[r2SCAN] baddeleyite-type hafnium dioxide, Se incorporated on the O sublattice, O site type: 3 × Hf at mean 2.08 Å, spin polarization 0 μB at q = 0 and 1 μB at q = -1 (remark: one charge would lose its carrier to a band; from an extrapolated curve; such barriers missed their lab check, and real ones can be far lower): classical capture barrier from the configuration-coordinate curves (electron capture at charge 0) = 0.19 eV, Marcus capture barrier (electron capture at charge 0) = 0.20 eV
[HSE06] Si (silicon), Ni–S complex (Ni_{i}–S_{Si}), net magnetization 1 μB (q = +1), 0 μB (q = 0), metastable geometry for q = +1 (remark: it has rearranged away from the named sites; from an extrapolated curve; such barriers missed their lab check, and real ones can be far lower): classical capture barrier from the configuration-coordinate curves (hole capture at charge 0) = 0.19 eV
[DD-r2SCAN] InGaZnO4 (IGZO) (P2/m, No. 10), W incorporated on the Ga sublattice, ordered cation arrangement, net magnetization 0 μB (q = +3), 1 μB (q = +2) (remark: from an extrapolated curve; such barriers missed their lab check, and real ones can be far lower): classical capture barrier from the configuration-coordinate curves (electron capture at charge +3) = 0.02 eV
[HISS] beta-silicon nitride (P6_3/m, No. 176), N monovacancy, N site type: 3 × Si at mean 1.73 Å, spin polarization 0 μB at q = +3 and 1 μB at q = +2 (remark: one charge is never the lowest (negative U); from an extrapolated curve; such barriers missed their lab check, and real ones can be far lower): classical capture barrier from the configuration-coordinate curves (electron capture at charge +3) = 1.36 eV
[DD-r2SCAN] GaN (gallium(III) nitride), Tc incorporated on the Ga sublattice, overall spin moment 1 μB when the defect charge is +1, 0 μB when it is 0 (remark: such barriers missed their lab check, and real ones can be far lower): classical capture barrier from the configuration-coordinate curves (electron capture at charge +1) = 0.17 eV, Marcus capture barrier (electron capture at charge +1) = 0.15 eV, Marcus capture barrier (hole capture at charge 0) = 2.22 eV
[DD-r2SCAN] 4H-silicon carbide (P6_3mc, No. 186), Ti interstitial, overall spin moment 3 μB when the defect charge is +1, 2 μB when it is 0 (remark: the spin is unsure; from an extrapolated curve; such barriers missed their lab check, and real ones can be far lower): classical capture barrier from the configuration-coordinate curves (electron capture at charge +1) = 0.07 eV
[DD-r2SCAN] low quartz (silicon dioxide), H–F complex (H_{i}–F_{i}), overall spin moment 1 μB when the defect charge is -1, 0 μB when it is -2 (remark: one charge is never the lowest (negative U); the pair isn't bound at some charges; such barriers missed their lab check, and real ones can be far lower): classical capture barrier from the configuration-coordinate curves (electron capture at charge -1) = 0.10 eV, Marcus capture barrier (electron capture at charge -1) = 0.08 eV, Marcus capture barrier (hole capture at charge -2) = 2.23 eV
[r2SCAN] β-Ga2O3 (C2/m), N on O's site, on the O site with 3 Ga neighbours at a mean 1.91 Å, net spin 1 μB at charge +4 and 0 μB at charge +3 (remark: it has rearranged away from the named sites; the same atoms are lower as another defect; one charge is never the lowest (negative U); the spin is unsure; from an extrapolated curve; such barriers missed their lab check, and real ones can be far lower): classical capture barrier from the configuration-coordinate curves (electron capture at charge +4) = 0.38 eV, Marcus capture barrier (electron capture at charge +4) = 0.27 eV